Computed values

Σ = 5 (310) CSL boundary in Cu containing one tight-site vacancy per 2-fold cell by r2SCAN -> excess free volume 0.398 Å, specific resistance 0.171 fΩ m²
adsorbed oxygen on a single-layer Nb skin on W(110) by r2SCAN (VASP, free layers: 3, k points: 12, layers: 6, spin orbit: False) -> adsorption energy of oxygen at a coverage of 1/4 ML -5.03 eV, oxygen adsorption energy for the coverage step from 1/4 to 1/2 ML -4.59 eV, adsorption energy of oxygen on increasing the coverage from 1/2 to 1 ML -3.73 eV
S-doped Cu Σ17(223) grain boundary (spacious substitutional site) by PET-MAD (a learned potential) -> E_seg per defect 0.0600 eV, excess free volume 0.778 Å
substitutional Sb on Si site 4 (1 Ti and 4 Si neighbors) in layer 2 of the a-Ti0.50Si0.50/Si interface (sample 15) by r2SCAN (VASP, relaxed) -> dopant segregation energy referenced to the bulk -0.65 eV, change in electron Schottky barrier height -0.230 eV, ΔV (doped − undoped) 9.77 Å³
chemisorbed O on 1 ML Pt/Ir(111) after dosing 30 L of O2 at 400 K by the mean of r2SCAN and BEEF-vdW -> E_ads of the last O atoms -0.64 eV, mean adsorption energy of oxygen -0.57 eV
O/Ru(0001) (1000 L O2 at 250 K) by kinetic Monte Carlo on BEEF-vdW (VASP) -> O* coverage 0.80 ML
B substituting for Si in atomic layer 1 (site 1, coordinated by 1 Ti, 1 Ge and 3 Si) in sample 18 of an amorphous Ti0.50(Si,Ge)0.50 contact on Si0.5Ge0.5 by HSE06+SOC -> dopant segregation energy referenced to the bulk -0.86 eV, change in electron Schottky barrier height 0.190 eV
As-on-Si defect in atomic layer 5 (site 1, next to 4 Si atoms) of the Si/amorphous Mo0.33Si0.67 junction, sample 1 by r2SCAN -> ΔV (doped − undoped) 2.43 Å³, energy change remaining after removal of the dopant 0.0012 eV, magnitude of the volume change remaining once the dopant is removed 0.020 Å³
Ru (11-22) grain boundary with C at interstitial site 1 and O at interstitial site 3 by r2SCAN (our DFT code, on a learned potential's structure, grain ang: 15, mesh ang: 32, relaxed ang: 10) -> E_seg per defect -0.69 eV, EGB -0.13 J/m^2
CF(OH) insertion into H3C-SiH3 by MP2 (PySCF) -> singlet–triplet gap of the inserting species 230.57 kJ mol⁻¹
BF insertion into H3Si-SiHCl2 by CCSD(T) (Psi4, basis: cc-pV(T+d)Z) -> insertion barrier relative to separated reactants 96.78 kJ mol⁻¹
B-on-Si defect in atomic layer 2 (site 2, next to 4 Si atoms) of the Si/amorphous Ti0.50Si0.50 junction, sample 10 by HSE06+SOC -> dopant segregation energy referenced to the bulk -0.71 eV, change in electron Schottky barrier height 0.409 eV
B hopping along Si⁰-Si¹⁺-O at a Si(110)/SiO2 interface, model E (entry 47: Si-Si 2.34 Å, Si-O-Si 145°) with charge +1 by HSE06 (VASP, on relaxed structures, arrangements: 3) -> defect formation energy relative to the atom in c-Si and an equally charged host 1.98 eV
Ga substituting for Si in atomic plane 4 of the interface between amorphous Ti0.50(Si,Ge)0.50 and Si0.5Ge0.5 (site 1, coordinated by 1 Ge and 3 Si, sample 3) by HSE06+SOC -> dopant segregation energy referenced to the bulk -0.28 eV, change in electron Schottky barrier height 0.616 eV
substitutional In on Si site 4 (1 Ti and 4 Si neighbors) in layer 2 of the a-Ti0.50Si0.50/Si interface (sample 19) by HSE06+SOC -> dopant segregation energy referenced to the bulk -1.27 eV, change in electron Schottky barrier height 0.340 eV
F hopping along Si³⁺-O-Si⁴⁺ at a Si(111)/SiO2 interface, model B (across 22: Si-O-Si 137°) at -2.4% strain with charge -1 by HSE06 (CP2K, on relaxed structures, arrangements: 3, auxiliary basis: admm-tz2p, cutoff ry: 1200, force limit: 0.02) -> defect formation energy relative to the atom in c-Si and an equally charged host -2.30 eV
As-on-Ge defect in atomic layer 3 (site 1, next to 4 Ge atoms) of the Ge/amorphous Ti0.50Ge0.50 junction, sample 2 by r2SCAN (VASP, unrelaxed, k points: 2) -> dopant segregation energy referenced to the bulk -0.42 eV, change in electron Schottky barrier height -0.506 eV
Sb migration along the Si⁰–Si²⁺–O path at the Si(001)/SiO2 interface (model A, entry 28, Si–Si distance 2.35 Å, Si–O–Si angle 141°) by HSE06 (CP2K, on relaxed structures) -> formation energy with the atom's chemical potential taken in crystalline Si 4.41 eV
N hopping along O-Si⁴⁺-O in amorphous SiO2, model A (around 59: Si-O-Si 133° and 174°) at +4.5% strain by HSE06 (VASP, on relaxed structures, arrangements: 3) -> total-energy change for the migration step 1.16 eV
Se hopping along Si⁴⁺-N(for O)-Si⁴⁺ in amorphous SiO2, model A (across 1: Si-O-Si 119°) at -2.1% strain by HSE06 -> hopping barrier 0.33 eV
oxygen on a +2% strained ruthenium (0001) surface with a layer of rhodium just beneath the top atomic layer by r2SCAN (VASP, free layers: 2, k points: 12, layers: 6) -> adsorption energy of oxygen at a coverage of 1/4 ML -3.32 eV, surface-normal vibrational wavenumber of O at 1/4 ML 463 cm-1
P for Si in plane 1 (site 1, with 3 Co and 2 Si as neighbours) at a contact of amorphous Co0.50Si0.50 on Si, sample 1 by r2SCAN -> ΔV (doped − undoped) -1.36 Å³, energy change remaining after removal of the dopant 0.0012 eV, magnitude of the volume change remaining once the dopant is removed 0.067 Å³
Si hopping along Si⁰-Si³⁺-O at a Si(111)/SiO2 interface, model B (entry 28: Si-Si 2.36 Å, Si-O-Si 135°) at -2.0% strain by HSE06 -> formation energy with the atom's chemical potential taken in crystalline Si 3.02 eV
Al substituting for Si in the amorphous Ti0.50(Si,Ge)0.50 film of a contact to Si0.5Ge0.5 (sample 7, site 11, 7 Ti and 2 Si neighbors) by HSE06+SOC -> dopant segregation energy referenced to the bulk -0.35 eV, change in electron Schottky barrier height 0.057 eV